Calculated properties

formula  symmetry  system  functional  remark  result
Ir2Al3  P-3m1  neutral missing Ir atom (v_{Ir}), 45-atom host supercell, Al-rich regime  DFT (r2SCAN)  -  energy of formation -0.56 eV
ZrAgZn2  P4/mmm  -  DFT (r2SCAN)  -  density of states within about 0.4 eV of the Fermi energy 0.518 states/eV per atom
ZrTi2VN4  R-3m  -  vdW-DF-cx  doubtful: it includes the strain energy of another functional's geometry  formation energy per atom -1.97 eV/atom
AlB2  P6/mmm  (11-20) face, 7.5 Å thick film  DFT (r2SCAN)  -  ⟨dNN⟩ 1.903 Å; slab thickness between the outermost nuclei 6.380 Å; smallest interatomic separation 1.646 Å
K4AgAuP2  C2/m  -  DFT (r2SCAN)  -  a 7.605 Å; unit-cell parameter b 9.789 Å; c-axis length 5.995 Å
Cd3SSe2  Cc  (0 1 0) face, 19.1 Å thick film  DFT (PBEsol)  -  E_vac − E_VBM 5.73 eV
HfGaS  P4/nmm  neutral interstitial S (S_{i}), calculated in a cell of 48 atoms  DFT (r2SCAN)  -  largest displacement of a host atom 1.700 Å
PdNb2S4Se2  C2/m  free-standing 2D crystal, 2-layer slab  DFT-LDA  -  vacuum work function 5.62 eV